First-principles data

compound, space group, functional, result
SrRh3BAs, Cmcm, DFT (r2SCAN), quadrupole coupling size (B) 0.328 MHz; highest NQR line (B) 0.168 MHz; field gradient Vzz (As) -15.7 ×10²¹ V/m²; field gradient's asymmetry (As) 0.05; quadrupole coupling size (As) 118 MHz; highest NQR line (As) 58.9 MHz
Cs2PbNp2Se6, C2/m, r2SCAN+rVV10, calculated least direct gap 0.89 eV
Br2F5, P-1, r2SCAN+rVV10, electron density of states mass 15 m_e; effective density of conduction states at 300 K 1.4e+21 per cm³; distance to the next conduction band 1.60 eV; hole mass 4.7 m_e; hole density of states mass 9.9 m_e; effective density of valence states at 300 K 7.8e+20 per cm³
Mg2In6Sn, P-1, DFT (r2SCAN), elastic constant (C11) 62.1 GPa; elastic constant (C12) 36.7 GPa; elastic constant (C13) 33.6 GPa; elastic constant (C22) 58.2 GPa; elastic constant (C23) 38.4 GPa; elastic constant (C33) 62.0 GPa
Cu2ZrBr6, R-3, r2SCAN+rVV10 shifted to the HSE06 gap, calculated onset above band gap 0.23 eV; onset of direct absorption at 10 per μm 2.84 eV; direct absorption at 589 nm 0.00 per μm; efficiency of an ideal solar cell 0.5 μm thick by direct absorption 6.8 %
Ca2FeAuN, P4/mmm, DFT (r2SCAN), reflectance (450 nm) 45 %; reflectance (550 nm) 51 %; reflectance (633 nm) 42 %; reflectance (650 nm) 41 %
VPd6Cu2, C2/m, DFT (r2SCAN), field gradient Vzz (V) 1.42 ×10²¹ V/m²; field gradient's asymmetry (V) 0.71; quadrupole coupling size (V) 1.79 MHz; highest NQR line (V) 0.362 MHz; field gradient Vzz (Cu) -1.69 ×10²¹ V/m²; field gradient's asymmetry (Cu) 0.17
YCoGa2, Cmmm, DFT (r2SCAN), "electrons per atom (filled shells, Y 4d) 2.0; band centre from the Fermi level (filled shells, Y 4d) -2.25 eV; electrons per atom (filled shells, Co 3d) 7.9; band centre from the Fermi level (filled shells, Co 3d) -1.84 eV; electrons per atom (filled shells, Ga 4s) 1.1; band centre from the Fermi level (filled shells, Ga 4s) -6.72 eV"
Ca3Ge5, P-62m, DFT (r2SCAN), bulk modulus 46 GPa
LaMgGa4, P6/mmm, DFT (r2SCAN), shear modulus 34.4 GPa; Young's modulus 88.3 GPa; Poisson ratio 0.28; density 5.99 g/cm³; hydrostatic bulk modulus 68.1 GPa; universal anisotropy index 1.8
Zr5CoZn4, P4/mmm, DFT (r2SCAN), resistivity times mean free path along worst axis 46.8 ×10⁻¹⁶ Ω m²; spin polarisation of current 12 %
K2ReOCl5, Pnma, r2SCAN+rVV10, elastic constant (C11) 34.2 GPa; elastic constant (C12) 14.4 GPa; elastic constant (C13) 8.7 GPa; elastic constant (C22) 36.1 GPa; elastic constant (C23) 14.4 GPa; elastic constant (C33) 32.2 GPa
PbGaPuO5, C2/c, DFT (r2SCAN), formation energy -2.26 eV per atom
ScTiCu4ZnAl, P4/mmm, DFT (r2SCAN), wavelength (dip in reflectance) 490 nm; reflectance (dip in reflectance) 36 %
CeZnSn, P63/mmc, DFT (r2SCAN), calculated band gap with spin-orbit coupling 0.00 eV
FrPu2Cl7, Cmmm, r2SCAN+rVV10, electron mass (along b) 4.7 m_e; electron mass (along a) 12 m_e
LaScPt2Zn, I-4m2, DFT (r2SCAN), volume 20.8 Å³ per atom
CaLa2P, R-3m, r2SCAN+rVV10, plasma frequency 1.83 eV; rms Fermi velocity 3.57 ×10⁵ m/s; resistivity times mean free path 56.4 ×10⁻¹⁶ Ω m²; lowest plasma frequency 0.25 eV; highest plasma frequency 2.24 eV; resistivity times mean free path along best axis 38.1 ×10⁻¹⁶ Ω m²
TlIrF6, R-3, hybrid DFT (HSE06), calculated least direct gap 1.70 eV
Rb7DyFe6O2(PO4)8, P-1, r2SCAN+U, nearest neighbours (P–O) 1.53 Å; nearest neighbours (Fe–O) 1.89 Å; nearest neighbours (Dy–O) 2.22 Å; nearest neighbours (Rb–O) 2.78 Å
FrMnInF6, Imma, r2SCAN+U, mean Bader charge (Fr) 0.96 e; mean Bader charge (Mn) 1.66 e; mean Bader charge (In) 2.20 e; mean Bader charge (F) -0.80 e
C10H8N2O4, C2/c, r2SCAN+rVV10, hole mass (at 5° from [10−1]) 3.7 m_e; hole mass (at 21° from [101]) 13 m_e; hole mass (along b) 23 m_e
NaYbMnS3, P21/m, hybrid DFT (HSE06), calculated least direct gap 0.56 eV
CoNi2Al3, P4/mmm, DFT (r2SCAN), volume 11.7 Å³ per atom
Mo2BC, Cmcm, DFT (r2SCAN), "electrons per atom (filled shells, Mo 4d) 5.0; band centre from the Fermi level (filled shells, Mo 4d) -4.13 eV; electrons per atom (filled shells, B 2p) 2.4; band centre from the Fermi level (filled shells, B 2p) -5.51 eV; electrons per atom (filled shells, C 2p) 3.2; band centre from the Fermi level (filled shells, C 2p) -5.28 eV"
La4CrGa12, Im-3m, DFT (r2SCAN), formation energy -0.54 eV per atom
RbBiZnO3, P21/m, DFT (r2SCAN), hole mass (along b) 3.2 m_e; hole mass (at 19° from the normal to the bc plane) 9.7 m_e; hole mass (at 19° from c) 36 m_e
Mn3Se2S4, P3m1, hybrid DFT (HSE06), calculated band gap 0.00 eV
Sr2Ti13O22, C2, hybrid DFT (HSE06), sizes of the largest moments within atomic spheres (Ti) 0.68 μB
In6Te7, P21/m, r2SCAN+rVV10, states at Fermi level with spin-orbit coupling 0.04 per eV per atom
ZnNbF6, P312, r2SCAN shifted to the HSE06 gap, refractive index at 589 nm (across c) 1.60; refractive index at 589 nm (along c) 1.61
CsV2I8, P-1, r2SCAN+U+rVV10, magnetic moment 0.27 μB per atom